DFT results

compound; symmetry; functional; remark; Pugh's ductility index (B/G); P-wave velocity VP [km/s]; transverse wave speed cT [km/s]; average speed of sound [km/s]; Debye temperature TD [K]; minimum lattice thermal conductivity [W/m-K]
nitronium nitrate (N2O5); -; r2SCAN+rVV10; -; 2.37; 4.28; 2.23; 2.49; 331; 0.97
As1 F5 Zn1; C2/c, monoclinic; r2SCAN meta-GGA; -; 1.59; 3.30; 1.93; 2.14; 269; 0.71
MgHf2Co2Ir2Al; P-4m2; r2SCAN meta-GGA; metallic, and in good metals electrons carry most of the heat; 2.13; 4.80; 2.58; 2.88; 347; 0.91
Ca2 Cu1 O8 Rh3; Cm, monoclinic; r2SCAN meta-GGA; -; 3.73; 5.60; 2.49; 2.81; 359; 1.1
Ag2 Ca1 Se4 Si1; I222, orthorhombic; r2SCAN+rVV10; -; 3.57; 3.41; 1.54; 1.74; 180; 0.44
Co5FeS8; F-43m; r2SCAN meta-GGA; -; 1.96; 6.15; 3.39; 3.78; 453; 1.2
Tb4RhIn; F-43m; r2SCAN meta-GGA; metallic, and in good metals electrons carry most of the heat; 2.01; 3.49; 1.91; 2.13; 213; 0.46
YSc3(BO3)4; R32; r2SCAN meta-GGA; -; 3.07; 8.20; 3.91; 4.40; 593; 1.8
Y2CuTiS5; Cmc21; r2SCAN meta-GGA; -; 1.92; 5.88; 3.26; 3.63; 407; 0.98
In2 Ir1 Mg4 Ni1; P-6m2, hexagonal; r2SCAN meta-GGA; metallic, and in good metals electrons carry most of the heat; 2.75; 4.38; 2.17; 2.44; 272; 0.68
Ag1 Mg1 Sr1 Zn2; Imm2, orthorhombic; r2SCAN meta-GGA; metallic, and in good metals electrons carry most of the heat; 2.67; 3.73; 1.86; 2.09; 221; 0.52
RhPtIn4; P4/mmm; r2SCAN meta-GGA; metallic, and in good metals electrons carry most of the heat; 3.43; 3.91; 1.79; 2.02; 216; 0.54
Be2 Cu1 Ga1 Te4; I-42m, tetragonal; r2SCAN+rVV10; -; 1.74; 4.35; 2.48; 2.76; 282; 0.61
Ga1 N4 Ta1 Zn2; Pmn2_1, orthorhombic; r2SCAN meta-GGA; -; 2.38; 6.02; 3.12; 3.49; 452; 1.3
CsBaPS4; Pnma; r2SCAN+rVV10; -; 2.06; 3.45; 1.87; 2.09; 204; 0.43
Cl1 Eu1 O3 Ti1; C2/m, monoclinic; r2SCAN meta-GGA; -; 2.28; 5.40; 2.84; 3.18; 380; 1.0
As1 Ir1 Sr1; P2_13, cubic; r2SCAN meta-GGA; metallic, and in good metals electrons carry most of the heat; 3.65; 3.87; 1.73; 1.96; 204; 0.50
C1 Pd1 Ti2; P6_3/mmc, hexagonal; r2SCAN meta-GGA; metallic, and in good metals electrons carry most of the heat; 2.94; 6.24; 3.02; 3.40; 429; 1.2
Ba1 K1 O4 P1; Pnma, orthorhombic; r2SCAN meta-GGA; -; 1.97; 4.98; 2.74; 3.06; 364; 0.93
Al1 Ga3 N4; Pm, monoclinic; r2SCAN meta-GGA; -; 1.70; 8.11; 4.66; 5.17; 690; 1.9
As2 O8 Sc1 Y1; I-4m2, tetragonal; r2SCAN meta-GGA; -; 2.22; 7.15; 3.79; 4.24; 546; 1.5
Ag2SiSe3; Cc; r2SCAN+rVV10; -; 2.33; 3.33; 1.74; 1.95; 204; 0.47
As7 Co12 Sc2; P-6, hexagonal; r2SCAN meta-GGA; metallic, and in good metals electrons carry most of the heat; 2.26; 5.84; 3.08; 3.44; 438; 1.2
Ca1 Cu1 In6; P4/mmm, tetragonal; r2SCAN meta-GGA; metallic, and in good metals electrons carry most of the heat; 3.10; 3.31; 1.57; 1.77; 180; 0.42